Calculated properties

a-Ge–Te–Se (5 at.% Ge, 85 at.% Te and 10 at.% Se) by r2SCAN+rVV10 (remark: a learned potential made the glass; this method failed its lab check; its conductivities tend to be low) => AF thermal conductivity at 300 K 0.140 W m-1 K-1, thermal diffusivity α at 300 K 0.123 mm²/s